First-principles data

formula & symmetry & case & method & remark & result \\
\hline
low-density a-InGaZnO4 (ρ = 5.24 g/cm³) & - & Zn atom (bonded to 3 O; to 4 O without the defect; 2.92 Å from the defect) at an O vacancy (charge 0; the missing O was bonded to 1 In and 2 Zn; nearest metals In at 1.7 Å, Zn at 1.7 Å, Zn at 2.9 Å, Ga at 3.1 Å and Ga at 3.3 Å) & r²SCAN & such values missed their lab check; a learned potential made the glass & zinc-67 quadrupolar coupling C_Q 52.3 MHz; EFG asymmetry parameter η 0.14 \\
the reaction AlHCl* → AlH* + Cl* on Cu(111) & - & - & harmonic transition-state theory on rev-vdW-DF2 & this method missed its lab check on barriers & log10(k_1/s⁻¹), forward step, T = 200 °C 7.7; log10(k_1/s⁻¹), forward step, T = 300 °C 8.6; log10(k_1/s⁻¹), forward step, T = 400 °C 9.2; log10 of the reverse rate constant in s⁻¹ at 300 °C, per site at unit coverages 12.0 \\
tetragonal copper dialuminide & I4/mcm, no. 140 & Ir_Cu & RPBE + defect scattering theory & not checked against measurements & Tr(Δρ_0)/(3c) (c → 0) 4.55 μΩ cm per at.% \\
bond scission of adsorbed CCHCH(C)O that gives CCHCHC* and O* on iridium (211) & - & - & r²SCAN+rVV10//rev-vdW-DF2 & the same calculation in rev-vdW-DF2 missed its lab check & activation barrier relative to the adsorbed reactant 0.54 eV \\
clean (110) facet of W & - & inhibitor layer of trimethylamine (bound by NMe3 → C3H8N* + ½ H2), simulation cell cross-section 1.48 nm² & optB88-vdW//r²SCAN+rVV10 & r2SCAN+rVV10 missed its lab check on layers' densities and losses; its electronic state is in doubt & reaction energy per additional molecule on increasing the coverage from 1.3 to 2 nm⁻² -0.90 eV; reaction energy per additional molecule on increasing the coverage from 2 to 2.7 nm⁻² -1.02 eV; reaction energy per additional molecule on increasing the coverage from 2.7 to 3.4 nm⁻² -0.11 eV; reaction energy per additional molecule on increasing the coverage from 3.4 to 4 nm⁻² 0.20 eV \\
reaction MoCp(CO)2(NO)* → MoCp(CO)(NO)* + CO* on Mo(321) & - & - & harmonic transition-state theory on RPBE//rev-vdW-DF2 & the barrier may be too low, as DFT didn't follow the whole path; it probably has a faster way to split & log10(k_1/s⁻¹), forward step, T = 200 °C 8.2; log10(k_1/s⁻¹), forward step, T = 300 °C 9.1; log10(k_1/s⁻¹), forward step, T = 400 °C 9.7; log10 of the reverse rate constant in s⁻¹ at 300 °C, per site at unit coverages 5.2; log₁₀ of the surface reaction probability per collision from the gas phase at 300 °C 0.0 \\
decomposition of N2H4* to NH2NH* + H* on the (0001) surface of ruthenium precovered with ethylbenzene at 1.3 molecules per square nanometer & - & 1.59 nm² cell, PhEt: ethylbenzene & harmonic transition-state theory on optB88-vdW//rev-vdW-DF2 & the same calculation in rev-vdW-DF2 missed its lab check on clean surfaces' barriers & log10(k_1/s⁻¹), forward step, T = 200 °C 6.2; log10(k_1/s⁻¹), forward step, T = 300 °C 7.5; log10(k_1/s⁻¹), forward step, T = 400 °C 8.4; log10 of the reverse rate constant in s⁻¹ at 300 °C, per site at unit coverages 0.4 \\
the gas-phase reaction SiCl(CH3)3 + SiH(OSiH3)3 → Si(CH3)3(Si(OSiH3)3) + HCl & - & second reactant: a molecular model of a hydride; surface modeled: silica & PBE0-D3(BJ)//ωB97X-D3(BJ) & not checked against measurements & ΔH_rxn at 298 K 113.4 kJ mol⁻¹ \\
Si at the Σ5 (310)[001] symmetric tilt grain boundary in fcc Al & - & one solute atom per 1.01 nm² & RPBE & only its sign in r2SCAN was checked against measurements & Δ(2γ_int) per solute atom in the Rice-Wang model, solute in the as-cleaved position (negative = embrittling) -0.22 eV \\
Ge(001)-(2×1) with all other surface sites capped by H & - & reaction SiH2Cl* → SiH* + HCl(g) (elimination from an adsorbed fragment; the group's Cl leaves with one of its own H atoms) at the two atoms of one dimer (Ge-SiH2Cl and Ge-H), periodic surface cell, 2.56 nm² & r²SCAN+rVV10 & not checked against measurements & energy barrier measured from the start of the path 2.88 eV; reverse reaction barrier relative to the adsorbed product state 0.34 eV \\
the reaction PF2O* → PFO* + F* on Rh(111) & - & - & r²SCAN+rVV10//rev-vdW-DF2 & not checked against measurements; the slab's lower magnetic state isn't used & reaction energy with each species adsorbed separately 0.48 eV \\
Σ75 (7-51)[11-2] symmetric tilt grain boundary in CsCl-type IrAl & - & - & PBEsol + Landauer transport & the same calculation in r2SCAN missed its lab check on pure metals' clean boundaries; may not be converged & areal resistance 6.46 fΩ m²; mean electron reflection probability 67.8 %; G/A (Landauer) 0.1051 ×10¹⁵ S/m² \\
bare TiN(100) surface & - & reaction Ru(EtCp)(dmpd) → C14H19Ru* + H* (by C-H scission, with the H going to the surface's N; Ru(EtCp)(dmpd) = (2,4-dimethylpentadienyl)(ethylcyclopentadienyl)ruthenium), lateral cell area 1.16 nm², under 10 Pa of gas & transition-state theory on rev-vdW-DF2//r²SCAN+rVV10 & this method missed its lab check on sticking probabilities; the product can fall back, so it assumes a further step that takes 1 s; with estimated vibrations & lg(r_net / s⁻¹) per site, competing pathways excluded, T = 150 °C -12.6; lg(r_net / s⁻¹) per site, competing pathways excluded, T = 250 °C -12.8; lg(r_net / s⁻¹) per site, competing pathways excluded, T = 350 °C -13.0; lg(r_net / s⁻¹) per site, competing pathways excluded, T = 450 °C -13.0 \\
OH-terminated amorphous SiO2 (4.1 OH nm⁻²) & - & reaction SiMe(NMe2)3 → SiC7H21N3(H)* (in which the surface's O-H bond parts, with what it took from the surface in brackets; SiMe(NMe2)3 = tris(dimethylamino)(methyl)silane), simulation cell cross-section 1.45 nm² & r²SCAN+rVV10 & one patch of a glass that a learned potential made; the reference surface relaxed to a lower form; the slab has a lower form & interatomic distance across the newly formed N–H bond in the relaxed product 1.06 angstrom \\
interstitial H near the interfaces of the Hf0.5Zr0.5O2/SiO2/Si(001) structure & - & 1.5 Å into the amorphous Hf0.5Zr0.5O2 from interface 3, the second interface of SiO2 with Hf0.5Zr0.5O2, bonded to 1 O at charge +1, bonded to 1 Hf at charge -1 & HSE06 & one site in one model; this method missed its lab check & effective correlation energy U for defect charge q = 0 -2.87 eV \\
O/RuAl(110), CsCl-type substrate, one adsorbed O atom per cell & - & surface unit cell of area 101 Å² & r²SCAN & not checked against measurements & k∥-conserving fraction of electron reflection 0.71; interband reflection fraction for electrons 0.37 \\
an O vacancy near the interface of Al2O3 on As-terminated In0.5Ga0.5As(001) & - & 5.2 Å into the amorphous Al2O3 from interface 1, the upper As-terminated (001) face of In0.5Ga0.5As against Al2O3, total charge +1, reaction: H in the O vacancy → the vacancy + H on a nearby anion & r²SCAN + transition-state theory with a kT/h prefactor & one path at one site in one model; not checked against measurements & common logarithm of the forward rate coefficient in s⁻¹, with zero-point correction, at 125 °C -26.8; common logarithm of the forward rate coefficient in s⁻¹, with zero-point correction, at 400 °C -10.4 \\
Zr(NMe2)4 adsorbed on Si(111), with one H on each top Si atom & - & 0.87 intact molecules per nm² & rev-vdW-DF2//r²SCAN+rVV10 & not checked against measurements & E_ads (negative for stable adsorption) -0.59 eV \\
β-trisilicon tetranitride & - & Ag_i & r²SCAN with HSE06 band edges & a lower state may be missing; less sure for a partly filled d or f shell; a charge may not be stable; the host's gap may be too narrow & trap level E_t − E_v (+/0) 4.46 eV; trap depth E_c − E_t (+/0) 1.30 eV; trap level E_t − E_v (0/−) 4.66 eV; trap depth E_c − E_t (0/−) 1.11 eV \\
rhombohedral lead zirconate titanate 50/50 & R3m, no. 160 & Mo_Pb, at the 3a Wyckoff position with 9 O nearest neighbours, average distance 2.77 Å & r²SCAN with HSE06 band edges & a lower state may be missing; the carriers may be the host's own; a charge may not be stable & lowest stable charge state -4 e \\
an O vacancy in amorphous In-Ga oxide (In:Ga = 1:1) & - & 180-atom sample no. 8 & r²SCAN & a learned potential made the glass; not checked against measurements; the RPA puts such levels lower in energy; corrected for the glass's own relaxation & +2/0 transition level depth below the conduction band edge, from the global-minimum site of each charge state -0.54 eV \\
a shorted capacitor of polar (Pca21) Hf0.5Zr0.5O2 (001) between W(110) electrodes & - & 8 cation planes thick, ordered alloy, bcc W strained to fit the film, abrupt single-domain model, polarization counted from cubic fluorite, with 1 O removed for each outermost cation at its top interface, polarized away from the top interface & r²SCAN+rVV10 & not checked against measurements & out-of-plane polarization at the film center normalized to the bulk value 110 % \\
orthorhombic intermetallic BaIn2 & Imma, no. 74 & r²SCAN geometry, a < b < c setting & LAK & - & ⟨v_F⟩ 5.99 ×10⁵ m/s \\
the gas-phase reaction Mo(NMe2)6 + H2O → Mo(NMe2)5(OH) + HNMe2 & - & - & transition-state theory on ωB97M-V//PBE0-D3(BJ) & not checked against measurements; the barrier from the reactants' complex may be much higher & log10 of the pseudo-first-order rate constant in s⁻¹ at 100 Pa of co-reactant and 200 °C -19.1; log10 of the pseudo-first-order rate constant in s⁻¹ at 100 Pa of co-reactant and 300 °C -15.4; log10 of the pseudo-first-order rate constant in s⁻¹ at 100 Pa of co-reactant and 400 °C -12.7 \\